| Crystal | Case | Theory | Remark | E_m of the Ti–vacancy complex on Mo sites, ∥ [-111] [eV] | E_m of the Ti–vacancy complex on Mo sites, ∥ [1-12] [eV] |
|---|---|---|---|---|---|
| Ti diffusion along the coincidence interface of Mo(110) with Ti-terminated TiN(111) | matched at 14:13 surface cells, rotated by 0.8°, TiN strained by 0.2% and -2.7% | RPBE | the same calculation in r2SCAN missed its lab check; an idealized interface | 1.32 | 1.32 |